Simulation summary

compound; symmetry; system; functional; remark; result; measured
tetragonal IrSe2; P42/mnm, no. 136; -; PBE; -; "density of states within about 0.2 eV of the Fermi energy 1.149 states/eV per atom; orientationally averaged unscreened plasma frequency 4.075 eV; in-plane Drude plasma frequency 4.330 eV; c-axis Drude plasma frequency 3.512 eV; ⟨ρλ⟩ (orientational average) 10.77 10⁻¹⁶ Ω m²; bulk resistivity × MFP, basal plane 10.06 10⁻¹⁶ Ω m²"; -
zinc-blende AlSb; -; -3% biaxial strain in the (001) plane; r²SCAN+rVV10; -; theoretical minimum direct energy gap 2.185 eV; unstrained AlSb (zincblende, F-43m): smallest direct gap = 2.22 eV (298 K, electroreflectance)
cubic Ti2LaCaO6; Fm-3m, no. 225; -; PBE; -; E_f -3.15 eV per atom; -
LaAuSn; P63mc; on the lattice of LaAuGe; PBE; doubtful; density of states within about 0.2 eV of the Fermi energy 0.242 states/eV per atom; -
monoclinic AlNi; C2/m, no. 12; +2% biaxial strain in the (010) plane, other dimensions held; r²SCAN; -; theoretical VBM–CBM gap 0.00 eV; unstrained AlNi (CsCl structure, Pm-3m): band gap = 0 eV (metallic, no gap)
orthorhombic BiCuSCl2; Cmcm, no. 63; -1% uniaxial strain along [100]; PBE+D3(BJ); -; electron effective mass 0.44 m_e; -
cubic CdCo3N; Pm-3m, no. 221; spins ferromagnetic; r²SCAN; -; "density of states within about 0.4 eV of the Fermi energy 0.580 states/eV per atom; spin polarization around the Fermi energy -57.14 %; highest spin magnetic moment among all atomic sites 1.258 μB"; -
LaO; Fm-3m; on the lattice of CeO; r²SCAN; -; "density of states within about 0.2 eV of the Fermi energy 0.433 states/eV per atom; mean Fermi velocity ⟨v_F⟩ 7.911 10⁵ m/s; Voigt–Reuss–Hill shear modulus 81.54 GPa; Hill-averaged Young's modulus 216.5 GPa; c11 420.6 GPa; c12 103.3 GPa"; -
BaAl2ZrO6; R32; -; PBEsol; doubtful; directional harmonic mean hole mass ⟨1/m_h*⟩⁻¹ 1.022 m_e; -
orthorhombic CaPbH4; Pmn21, no. 31; -; PBEsol; without LO-TO splitting; highest-frequency Γ mode without LO–TO splitting 1004 cm-1; -
monoclinic In4NPAs2; Pm, no. 6; -2.4% uniaxial strain along [010]; PET-OMAD-S (machine-learned potential); -; atomic volume 23.6 Å^3/atom; -
tetragonal Sn2RbTlI6; P4/mmm, no. 123; -; r²SCAN; -; theoretical minimum direct energy gap 0.567 eV; -
trigonal ZnMgO2; P3m1, no. 156; -1% uniaxial strain along [0001]; PBEsol; -; "strain energy per atom 0.418 meV per atom; uniaxial normal stress (compression negative) -1.046 GPa"; -
orthorhombic Ni6GeSi5; Pmm2, no. 25; -1.2% biaxial strain in the (001) plane; PBEsol; -; "maximum distance from Si to its first-shell neighbors 2.696 Å; strain perpendicular to the (001) plane 0.739 %"; -
rhombohedral TiSiC2; R3m, no. 160; -; PBE; -; bulk modulus K 179 GPa; -
rhombohedral VZrN2; R-3m, no. 166; at 2 GPa; r²SCAN+rVV10; -; "density of states within about 0.2 eV of the Fermi energy 0.481 states/eV per atom; mean Fermi velocity ⟨v_F⟩ 4.331 10⁵ m/s"; -